GGA-PBEsol run on La₂AgGa₂ (space group C2/m), neutral boron interstitial (Bᵢ), 30-atom cell finished: largest atomic shift in the host crystal = 0.339 Å
r2SCAN meta-GGA run on VIr2Te3Se3 (space group Cm) finished: V/N = 22.5 Å^3/atom
optB88-vdW run on CaCoNiGe2 (space group I-4m2), (100) surface, 4.0 Å film finished: net spin moment = 0.00 μB/atom
HSE06 hybrid DFT run on MgSe (space group P4₂/mnm) finished: unit-cell parameter a = 7.185 Å, c = 4.268 Å
MEAM (force field) run on MnFe₂Co₃ (space group P4/mmm) finished: polycrystalline shear modulus in the Voigt-Reuss-Hill approximation = 66.75 GPa, Young's modulus (Voigt–Reuss–Hill average) = 180.2 GPa, C11 = 225.8 GPa, C12 = 192.1 GPa, C13 = 181.0 GPa, C33 = 244.0 GPa
HSE06+D3 run on NaAlP2Se6 (space group C2), sheet, 2 layers finished: CBM depth below vacuum = 3.66 eV
HSE06 hybrid DFT run on Hf₅In (110) surface (space group P4/mmm), 8.8 Å film (remark: doubtful: it includes the strain energy of another functional's geometry) finished: γ_surf = 1.66 J m-2
HSE06 hybrid DFT run on NaAlH4 (space group I41/a), (101) surface, 4.5 Å film finished: theoretical E_gap = 5.97 eV
SevenNet-l3i5 (machine-learned potential) run on CsK₂AsO₄ (100) surface (space group I4̄2m), 6.4 Å film finished: γ_surf = 0.22 J m-2
HISS run on Cs₂LiFeCl₆, (110) slab, about 14 Å thick (remark: not the ground state) finished: theoretical E_gap = 3.41 eV
HSE06 hybrid DFT run on CdS (space group R3m), neutral Cd vacancy (site 2 of 3), 24-atom cell, S-rich (remark: doubtful: it includes the strain energy of another functional's geometry) finished: defect formation enthalpy ΔHf = 3.41 eV
r2SCAN+rVV10 run on plumboselite (Pb3SeO5) (space group Cmc21), In substituting for Se, 1 in 4 finished: unit-cell parameter a = 10.88 Å, lattice constant b = 10.46 Å, c = 5.682 Å, average nearest-neighbor distance at the 3-coordinate dopant site = 2.037 Å, relative change in mean atomic volume = 0.786 %
GGA-PBEsol run on Y₄Zn₃Sn (101̄0) surface (space group R3̄m), 5.8 Å film finished: E_vac − EF = 3.39 eV
r2SCAN meta-GGA run on Ti₃Pd₄In₂ (101̄0) surface (space group P3̄m1), 7.7 Å film finished: E_vac − EF = 4.23 eV
GGA-PBEsol run on AuCu₃ (space group I4/mmm), lithium-on-copper substitution (Li(Cu)) (site 1 of 2), 1 in 24 finished: substitutional energy = -0.59 eV
HSE06 hybrid DFT run on Sn2GeSi (space group Pm), (010) surface, 14.8 Å film, hydrogen-capped (remark: doubtful: it includes the strain energy of another functional's geometry) finished: surface formation energy with respect to the bulk and H₂ molecules = 0.214 J m-2